Relaxed structures from a DFT study of randomly placed Ir atoms on Al sites in Al (Fm-3m); 12.0 per 100 lattice sites

They can include metastable forms, forms that only their symmetry keeps from distorting, and reference structures, such as a clean host or a free molecule. Many lattices were held, and may come from another functional. Learned potentials proposed many of the starting structures, and made any amorphous part.

A periodic cell (183 Al and 25 Ir atoms), relaxed in PBEsol with the lattice free:
208
Lattice="3.926 -9.8922 9.8623 3.9093 -7.8975 -11.8119 13.7549 5.9486 0.0072" pbc="T T T"
Al 3.897 -7.876 -11.76
Al 5.913 -7.936 -9.905
Al 11.847 -5.954 -9.9
Al 17.641 -3.916 -9.883
Al 15.677 -2.035 -9.91
Ir 7.962 -6.096 -9.81
Al 10.106 -3.899 -9.837
Al 13.471 -3.834 -9.841
Ir 5.883 -9.88 -8.113
Al 7.798 -4.026 -8.066
Al 5.91 -5.874 -8.025
Al 9.822 -5.934 -7.953
Al 4.055 -7.897 -7.863
Al 7.741 -7.912 -7.879
Al 11.793 -7.949 -7.867
Al 13.683 -5.801 -7.886
Al 13.601 -2.005 -7.885
Al 9.755 -9.88 -7.815
Al 17.79 -5.858 -7.844
Al 15.723 -3.885 -7.844
Al 15.73 0.009 -7.791
Ir 11.682 -4.021 -7.744
Al 7.56 -9.867 -6.016
Ir 5.916 -7.868 -5.969
Al 15.716 -5.845 -5.957
Al 17.95 -3.933 -5.993
Al 9.771 -11.846 -5.866
Al 9.744 -7.885 -5.92
Al 4.084 -5.908 -5.886
Al 7.733 -5.937 -5.851
Al 11.724 -5.878 -5.87
Al 9.725 -4.016 -5.931
Al 13.679 -3.904 -5.897
Al 7.862 -1.983 -5.937
Al 15.748 -1.985 -5.906
Al 13.742 -0.03 -5.91
Ir 15.699 1.976 -5.879
Al 11.784 -9.894 -5.83
Al 13.732 -7.81 -5.839
Al 17.751 -7.804 -5.83
Al 5.972 -3.946 -5.831
Al 11.631 -1.997 -5.848
Ir 5.908 -11.913 -5.747
Al 4.089 -7.865 -4.057
Al 15.751 -11.931 -3.985
Al 9.655 -9.886 -3.956
Al 7.734 -7.882 -3.977
Al 15.792 -3.922 -3.953
Al 15.763 0.06 -3.991
Al 13.714 1.904 -3.957
Al 9.776 -13.904 -3.912
Al 7.8 -11.859 -3.885
Al 5.909 -9.916 -3.867
Al 13.811 -9.944 -3.87
Al 11.779 -7.903 -3.859
Al 19.616 -7.925 -3.881
Al 15.766 -7.798 -3.914
Ir 5.943 -5.948 -3.867
Al 9.754 -5.901 -3.888
Al 17.731 -5.88 -3.87
Al 13.752 -5.842 -3.878
Al 4.046 -4.019 -3.882
Al 13.661 -1.925 -3.902
Al 7.938 0.02 -3.902
Al 11.608 -0.018 -3.93
Al 11.802 -11.951 -3.848
Al 17.723 -9.92 -3.832
Al 11.706 -3.881 -3.822
Al 5.92 -1.993 -3.844
Al 9.681 -1.994 -3.824
Al 7.724 -3.917 -3.687
Ir 15.648 -13.887 -2.074
Ir 7.746 -1.793 -2.127
Ir 7.827 -9.876 -1.987
Ir 19.676 -9.89 -1.957
Al 9.713 -7.954 -2.02
Al 5.894 -7.912 -1.959
Al 13.831 -7.868 -1.969
Al 4.044 -5.891 -1.995
Al 7.718 -5.867 -1.952
Al 11.723 -5.873 -1.955
Ir 15.675 -5.785 -1.979
Ir 9.818 -4.071 -2.031
Al 1.905 -3.968 -1.953
Al 17.663 -3.898 -1.967
Al 3.907 -1.993 -2.042
Al 15.805 -1.878 -1.994
Al 5.938 0.089 -1.983
Ir 9.854 0.303 -1.975
Al 11.726 2.094 -1.982
Al 13.715 4.029 -1.965
Al 7.8 -13.914 -1.935
Al 13.846 -11.983 -1.907
Al 9.775 -11.868 -1.935
Al 17.588 -11.95 -1.904
Al 5.928 -11.803 -1.88
Al 11.797 -9.941 -1.941
Al 15.734 -9.908 -1.943
Al 17.677 -7.883 -1.946
Al 13.797 -3.891 -1.95
Al 13.726 0.024 -1.94
Al 9.869 -15.772 -1.808
Ir 5.742 -3.932 -1.758
Al 11.446 -1.902 -1.847
Al 11.765 -13.938 -1.735
Al 7.958 -3.699 -0.289
Al 8.028 -0.118 -0.174
Al 7.856 -7.889 -0.061
Al 11.751 -7.886 -0.068
Ir 4.015 -7.849 -0.118
Al 9.758 -5.906 -0.087
Al 13.784 -5.866 -0.052
Al 11.68 -3.895 -0.072
Al 5.917 -1.97 -0.098
Al 13.722 -1.953 -0.062
Al 2.006 -1.931 -0.105
Al 9.791 2.164 -0.065
Ir 11.753 3.979 -0.096
Al 7.784 -15.813 0.034
Ir 9.7 -13.714 -0.004
Al 7.826 -11.902 0.012
Al 11.743 -11.863 0.015
Ir 15.756 -11.638 0.048
Al 5.879 -9.851 -0.037
Al 9.726 -9.859 -0.037
Al 13.793 -9.882 -0.041
Al 17.718 -9.888 -0.015
Al 19.59 -7.919 -0.04
Al 15.709 -7.828 -0.014
Al 5.876 -5.872 0.031
Al 17.653 -5.94 -0.029
Al 3.902 -3.901 -0.013
Al 15.785 -3.891 -0.031
Al 3.984 0.023 -0.019
Al 11.656 0.026 -0.023
Al 15.799 -0.015 -0.016
Al 13.66 2.071 -0.015
Al 5.976 2.006 0.05
Ir 9.896 -1.944 0.282
Al 13.805 -11.93 1.923
Al 5.825 -7.918 1.932
Al 7.875 -5.919 1.947
Al 1.934 -3.929 1.915
Al 13.753 -3.93 1.921
Al 17.692 -3.945 1.907
Al 15.774 -1.984 1.945
Al 13.755 0.044 1.943
Al 11.68 2.138 1.909
Al 7.832 -13.894 2.034
Al 5.896 -11.906 2.046
Al 9.786 -11.898 1.968
Al 7.832 -9.891 2.04
Al 11.818 -9.898 1.969
Al 15.654 -9.86 2.03
Al 9.847 -7.927 1.963
Al 13.724 -7.891 2.018
Al 17.69 -7.925 2.022
Al 3.919 -5.938 1.98
Al 11.748 -5.911 1.951
Al 5.905 -3.939 2.012
Al 9.829 -3.933 1.994
Al 3.927 -2.034 1.967
Al 7.885 -2.009 1.958
Al 11.812 -1.974 2
Al 5.928 -0.032 1.958
Al 9.828 0.009 1.996
Al 15.735 -5.925 2.063
Ir 13.649 -10.01 3.868
Al 7.83 -11.944 4.027
Al 5.852 -9.883 4.015
Al 9.83 -9.879 4.039
Al 3.885 -7.985 4.025
Al 7.866 -7.927 4.02
Al 15.59 -7.925 4.013
Al 5.856 -5.956 3.981
Al 17.698 -5.976 4.014
Al 7.908 -4 3.981
Al 15.736 -3.967 4.006
Al 3.779 -3.937 4.014
Al 13.803 -2.005 4.033
Al 11.814 0.032 3.962
Al 15.705 -0.048 4.008
Al 11.805 -7.938 4.058
Al 9.902 -6.024 4.094
Al 13.724 -5.815 4.055
Al 11.841 -3.963 4.085
Al 9.894 -2.003 4.076
Ir 11.842 -5.953 5.841
Al 5.861 -11.931 5.916
Al 5.811 -7.995 5.944
Ir 9.801 -8.015 5.935
Al 13.735 -7.86 5.937
Al 7.858 -5.986 5.943
Al 3.859 -5.919 5.942
Al 15.721 -5.869 5.889
Al 7.908 -9.899 5.954
Al 9.873 -3.999 5.957
Ir 17.679 -4.045 5.969
Ir 13.79 -3.813 6.046
Al 15.731 -2.103 5.954
Al 11.881 -1.953 5.979
Al 11.811 -7.797 7.802
Al 9.903 -5.998 7.803
Al 13.748 -5.796 7.798
Al 5.849 -9.86 7.875
Al 3.865 -7.969 7.908
Al 7.903 -7.888 7.876
Al 15.715 -3.96 7.965

A periodic cell (183 Al and 25 Ir atoms), relaxed in PBEsol with the lattice free:
208
Lattice="3.9544 -7.852 -11.8185 -11.787 3.9394 -7.8626 7.8909 11.8253 -3.977" pbc="T T T"
Al -0.024 6.124 -21.762
Al -1.87 3.968 -21.631
Al -5.899 -2.074 -19.674
Al -3.927 0.058 -19.711
Al -1.925 1.982 -19.701
Al -3.892 3.943 -19.706
Al 0.094 3.967 -19.713
Al -1.898 5.946 -19.691
Al 2.015 5.915 -19.656
Al 5.94 5.959 -19.689
Al 0.018 7.913 -19.676
Ir -0.13 2.009 -17.922
Al -5.81 -3.967 -17.765
Al -7.881 -2.151 -17.785
Al -3.897 -2.01 -17.79
Al -5.923 -0.017 -17.789
Al 5.91 3.979 -17.755
Al -1.89 0.037 -17.729
Al 3.88 1.854 -17.691
Al -3.957 1.984 -17.713
Al -1.829 3.941 -17.683
Ir 3.85 5.835 -17.67
Al -3.915 5.911 -17.729
Al 0.019 5.973 -17.677
Al -1.988 7.944 -17.674
Al 2.07 7.875 -17.742
Al 0.045 9.91 -17.72
Al 1.849 3.81 -17.552
Al 0.303 0.184 -16
Al -5.829 -2.027 -15.795
Al 1.993 -1.97 -15.777
Al -1.784 -1.882 -15.777
Al -7.8 -0.078 -15.82
Al -3.83 0.019 -15.778
Al 3.847 0.019 -15.778
Al -5.961 2.035 -15.778
Al 5.991 1.975 -15.801
Al -1.745 2.068 -15.827
Al -3.904 3.93 -15.807
Al 3.956 3.983 -15.793
Al 5.885 5.942 -15.801
Al 2.009 5.965 -15.773
Al 4.002 7.847 -15.763
Al -3.969 7.921 -15.767
Al -1.922 9.91 -15.77
Al -3.844 -3.98 -15.655
Al 0.038 -3.9 -15.724
Ir 2.213 2.001 -15.681
Al 7.891 3.973 -15.729
Ir 0.015 4.182 -15.689
Al -1.892 5.931 -15.739
Al 0.11 7.959 -15.74
Al 2.112 9.836 -15.719
Al 0.21 2.085 -13.966
Ir 0.07 -1.758 -13.937
Al 1.991 3.941 -13.86
Al -1.895 -3.916 -13.785
Al 1.977 -3.859 -13.79
Al -3.848 -1.91 -13.772
Ir 3.958 -1.887 -13.833
Al 1.987 0.035 -13.822
Al 5.834 0.047 -13.816
Al -5.846 0.064 -13.796
Al -1.739 0.126 -13.837
Al -7.926 1.997 -13.841
Al -3.855 2.045 -13.841
Al 7.955 2.039 -13.821
Al 3.91 2.054 -13.759
Al -5.953 3.941 -13.802
Al -1.817 3.946 -13.762
Al 5.803 4.004 -13.757
Al -3.912 5.845 -13.823
Al 0.125 5.945 -13.786
Al -5.95 7.845 -13.829
Al -1.93 7.879 -13.811
Ir 1.968 7.874 -13.771
Al 3.972 9.728 -13.778
Al 0.121 9.843 -13.782
Al -3.914 9.959 -13.844
Al -1.938 11.872 -13.795
Al 0.066 -5.954 -13.725
Ir 9.752 4.014 -13.651
Al 7.873 5.929 -13.72
Al 3.832 5.957 -13.704
Al 5.992 7.773 -13.704
Al 0.018 -3.911 -11.876
Al 3.911 -3.883 -11.906
Al -1.83 -1.916 -11.868
Al 1.913 -1.946 -11.894
Al 5.819 -1.929 -11.88
Al 3.855 0.007 -11.888
Al 0.113 0.172 -11.852
Ir 2.101 1.958 -11.887
Al 7.844 3.934 -11.858
Al 9.857 5.952 -11.885
Al -3.916 7.839 -11.88
Ir 8.008 7.893 -11.931
Al -1.907 9.845 -11.867
Al -5.854 9.873 -11.893
Al -3.976 11.861 -11.854
Al -2.028 13.858 -11.898
Al -3.838 0.053 -11.788
Al -9.836 1.923 -11.813
Al 5.925 1.949 -11.849
Al -5.823 2.028 -11.778
Al 0.146 3.794 -11.794
Al -7.914 3.974 -11.817
Al 3.786 4.026 -11.752
Al -5.878 5.842 -11.796
Ir 5.792 5.83 -11.839
Al -1.821 5.854 -11.801
Al 3.936 7.842 -11.794
Al 2.039 9.814 -11.809
Al 0.143 11.8 -11.836
Al 1.988 -6 -11.734
Al -7.733 0.033 -11.738
Al -1.903 1.996 -11.737
Al -3.821 3.95 -11.672
Al 0.133 7.888 -11.712
Al 1.898 5.979 -11.636
Al 7.833 5.986 -10.042
Al 6.073 7.913 -9.952
Al 1.961 -3.907 -9.885
Al -1.953 0.025 -9.856
Al 5.781 0.016 -9.881
Al 1.921 0.066 -9.874
Al 3.865 1.994 -9.886
Al -9.926 3.899 -9.882
Al 5.876 3.991 -9.914
Ir -0.06 5.932 -9.919
Al -5.891 7.845 -9.851
Al -1.931 7.882 -9.895
Al 9.819 7.902 -9.942
Al 4.004 9.825 -9.908
Al -3.891 9.866 -9.907
Al -1.936 11.868 -9.876
Al 0.01 13.84 -9.945
Al -0.007 -2.012 -9.816
Al 3.839 -1.888 -9.78
Al -5.775 0.114 -9.802
Ir -0.024 1.815 -9.809
Ir -3.929 2.016 -9.837
Al -7.903 2.058 -9.774
Al 1.729 3.847 -9.754
Al -5.862 3.932 -9.784
Al -1.668 3.895 -9.771
Al -7.904 5.829 -9.775
Al -3.892 5.947 -9.795
Al 4.013 6.037 -9.818
Ir 2.171 7.977 -9.79
Al 0.092 9.867 -9.831
Al 2.04 11.943 -9.826
Ir 5.847 10.064 -8.091
Al 3.9 4.019 -7.972
Al 1.861 5.951 -8.041
Ir 8.076 7.791 -8.029
Al 0.046 7.851 -8
Al 3.97 11.858 -7.969
Al -1.924 -1.991 -7.917
Al 1.876 -1.952 -7.883
Al -0.052 0.043 -7.88
Al 5.808 1.925 -7.901
Al -1.885 2.004 -7.931
Al 1.884 1.98 -7.907
Ir -7.707 3.928 -7.859
Al -3.821 3.871 -7.902
Al -1.827 5.83 -7.934
Al -5.853 5.868 -7.864
Al 5.992 6.097 -7.854
Al 4.108 8.005 -7.919
Al 1.994 9.837 -7.88
Ir 3.838 0.045 -7.833
Al -3.898 0.075 -7.844
Al -5.819 2.017 -7.843
Al -3.824 7.918 -7.821
Al -1.959 9.766 -7.775
Al -0.054 11.804 -7.772
Ir -0.028 3.896 -7.632
Al 7.674 9.693 -6.191
Ir -1.848 7.644 -6.064
Al -3.83 5.887 -6.005
Al 0.018 5.881 -5.96
Al 3.915 5.954 -5.99
Al 4.118 9.819 -5.982
Al 5.966 11.826 -6.023
Al -0.035 -2.008 -5.863
Al 1.917 0.022 -5.944
Al -1.974 0.104 -5.937
Ir -3.888 2.017 -5.854
Al 3.832 1.967 -5.934
Al -5.833 3.897 -5.899
Al -1.946 3.861 -5.882
Al 1.938 3.931 -5.905
Al 1.96 7.868 -5.926
Al 0.085 1.989 -5.823
Ir 5.869 7.819 -5.817
Al -0.011 0.035 -3.999
Al 1.898 5.98 -3.952
Al 4.014 7.921 -3.988
Al 5.962 9.981 -3.962
Al -1.985 2.044 -3.92
Ir 2.006 2.03 -3.857
Al 3.886 3.919 -3.948
Al 0.012 3.96 -3.847
Al 3.948 5.917 -2.065
Al 0.005 1.917 -1.969
Al 1.934 3.904 -1.967
Ir -0.009 -0.029 -0.164

A periodic cell (183 Al and 25 Ir atoms), relaxed in PBEsol with the lattice free:
208
Lattice="0.0088 7.8449 11.8145 -0.0066 -11.8579 7.9367 15.6994 0.0118 0.004" pbc="T T T"
Al 11.747 -0.098 0.096
Al 7.853 -0.049 0.061
Al 0.052 -2.016 1.945
Al 3.821 -1.993 2.008
Ir 7.763 -1.955 1.986
Ir 12.002 -1.992 1.984
Al 5.914 -0.086 1.997
Al 1.896 -0.05 2.032
Al 9.81 -0.005 1.993
Al 13.777 -0.048 1.992
Al 9.851 -2.09 3.676
Ir 0.062 -3.9 3.779
Al 7.912 -3.883 3.819
Al 11.794 -3.928 3.833
Al 11.801 -0.129 3.896
Al 7.852 -0.048 3.917
Al 1.964 1.991 3.92
Al 5.839 2.048 3.92
Al 9.814 1.975 3.886
Al 13.768 1.991 3.905
Al 9.753 -5.904 3.958
Al 3.905 -3.947 3.977
Al 1.822 -2.032 4.023
Al 5.932 -2.008 3.978
Al 13.858 -1.999 4.018
Al 0.006 0.019 3.994
Al 3.916 0.007 3.961
Al 14.01 -4.082 5.724
Al 11.818 -5.857 5.84
Al 1.849 -7.831 5.949
Al 5.86 -7.839 5.931
Al 13.812 -7.764 5.921
Ir 0.139 -5.915 5.93
Al 1.787 -3.966 5.869
Al 3.912 -2.028 5.948
Al 9.852 -0.113 5.903
Al 11.771 1.881 5.902
Al 0.043 1.995 5.919
Al 7.845 1.985 5.888
Al 9.799 -7.808 6.012
Al 3.915 -5.946 5.985
Al 7.798 -5.869 6
Al 5.892 -3.975 6.016
Al 9.807 -3.971 5.957
Al 7.895 -2.055 5.968
Al 11.783 -2.061 5.955
Ir 15.683 -1.812 5.997
Al 1.954 -0.05 5.96
Al 5.864 -0.018 5.975
Al 13.728 -0.038 5.967
Al 3.884 2.039 6.03
Al 2.024 3.893 6.117
Al 13.791 -2.009 7.845
Ir 1.974 1.777 7.796
Al 13.692 -9.888 7.915
Al 1.899 -9.736 7.926
Ir 15.478 -8.088 7.884
Al 11.758 -7.742 7.922
Al 1.805 -6.107 7.92
Al 13.921 -5.974 7.909
Al 11.889 -4.076 7.929
Al 0.025 -3.997 7.922
Ir 7.82 -3.871 7.857
Al 1.91 -2.061 7.903
Al 9.867 -2.048 7.88
Al 3.852 -0.114 7.924
Al 0.041 0.013 7.911
Al 7.831 -0.014 7.926
Al 9.867 1.87 7.865
Al 13.708 1.856 7.906
Al 5.877 2 7.897
Al 7.906 3.945 7.871
Al 11.804 3.884 7.857
Al 3.849 -11.819 7.978
Al 5.843 -9.866 7.955
Al 9.791 -9.849 7.987
Al 3.907 -7.896 8
Al 9.689 -5.851 8.017
Al 3.841 -4.043 7.99
Al 5.868 -2.041 7.955
Ir 11.795 -0.067 7.991
Al 0.017 3.763 7.958
Ir 4.012 4.059 7.962
Al 7.783 -7.846 8.107
Al 5.965 -5.94 8.148
Al 3.883 1.984 9.715
Al 1.938 3.716 9.703
Al 0.047 -9.778 9.846
Ir 3.925 -2.073 9.848
Al 11.798 -1.995 9.848
Al 13.723 -0.071 9.849
Al 1.862 0.027 9.784
Al 5.846 -0.045 9.834
Al 13.706 3.868 9.823
Al 9.861 3.966 9.846
Al 0.058 5.919 9.787
Al 11.78 5.94 9.808
Al 7.759 -9.869 9.921
Al 11.81 -9.862 9.897
Al 3.879 -9.848 9.902
Ir 1.995 -8.036 9.924
Ir 5.804 -8.037 9.883
Al 13.755 -7.85 9.858
Al 9.857 -7.811 9.891
Al 3.769 -6.051 9.925
Ir 11.867 -5.884 9.855
Al 1.938 -3.958 9.916
Al 9.81 -3.968 9.858
Al 13.791 -3.993 9.903
Al 5.979 -3.929 9.872
Al 7.936 -2.005 9.852
Al 9.839 -0.122 9.862
Al 11.722 1.853 9.866
Al 7.869 1.978 9.884
Al 5.879 3.918 9.875
Al 3.909 5.906 9.854
Al 7.897 5.881 9.854
Al 0.198 -6.101 9.986
Ir 7.965 -5.874 10.042
Al 15.66 -1.98 9.967
Ir 15.519 1.908 9.955
Al 7.837 -7.842 11.748
Al 5.898 -6.022 11.667
Al 3.851 0.001 11.703
Al 0.014 3.843 11.726
Al 1.955 5.828 11.738
Al 3.776 -7.861 11.831
Al 11.792 -7.864 11.81
Al 13.743 -5.981 11.817
Al 9.885 -5.933 11.799
Al 3.939 -3.973 11.759
Al 7.857 -3.951 11.832
Al 11.807 -3.942 11.751
Ir 9.825 -2.094 11.843
Al 5.794 -1.97 11.775
Ir 13.748 -1.982 11.84
Al 1.999 -1.881 11.798
Al 7.882 -0.111 11.834
Al 15.642 -0.005 11.849
Al 1.874 1.892 11.819
Al 9.797 1.94 11.824
Al 13.735 1.955 11.839
Al 3.864 3.862 11.843
Al 13.787 5.83 11.807
Al 5.877 5.864 11.842
Al 0.185 -7.852 11.926
Ir 2.06 -5.798 11.935
Al 0.052 -3.964 11.857
Al 11.789 -0.125 11.863
Al 5.836 1.934 11.859
Al 11.792 3.93 11.963
Al 7.897 3.95 11.966
Al 9.856 5.771 12.137
Al 13.741 -3.971 13.737
Al 2.034 -3.936 13.736
Ir 1.766 0.071 13.743
Al 9.837 -7.882 13.804
Al 7.829 -5.914 13.846
Al 5.811 -3.96 13.793
Al 9.87 -3.963 13.761
Al 11.834 -2.063 13.805
Al 0.015 -1.988 13.781
Al 7.869 -2.044 13.811
Al 9.861 -0.189 13.801
Al 5.859 -0.085 13.827
Al 13.695 -0.082 13.809
Al 7.872 1.852 13.783
Al 11.75 1.875 13.811
Ir 9.846 3.657 13.794
Al 1.936 3.843 13.821
Al 5.852 3.923 13.817
Al 5.819 -7.866 13.878
Al 13.805 -7.892 13.881
Al 3.874 -5.955 13.861
Al 0.134 -5.935 13.859
Al 11.82 -5.884 13.865
Al 3.779 -1.79 13.871
Al 3.816 1.778 13.898
Al 15.62 1.955 13.9
Al 13.832 3.893 13.855
Ir 11.836 -3.951 15.68
Ir 13.565 1.886 15.652
Al 5.853 -5.936 15.844
Al 9.879 -5.857 15.801
Al 13.767 -5.902 15.818
Al 0.192 -3.939 15.802
Al 3.776 -3.894 15.846
Al 7.833 -3.948 15.825
Al 13.791 -2.083 15.831
Al 5.748 -1.979 15.808
Al 1.962 -1.763 15.783
Al 7.903 -0.08 15.77
Al 11.789 -0.022 15.779
Al 15.612 0.062 15.773
Al 1.918 1.881 15.792
Al 5.922 1.932 15.772
Al 2.008 -5.961 15.911
Al 9.882 -2.108 15.856
Ir 3.966 0.05 15.876
Al 5.871 -3.975 17.785
Al 13.686 -3.988 17.772
Al 0.048 -2.043 17.762
Al 7.834 -1.982 17.815
Al 11.794 -1.992 17.758
Al 3.829 -1.932 17.808
Ir 2.017 -3.997 17.874
Al 9.853 -4.013 17.857
Al 0.071 -4.029 19.723
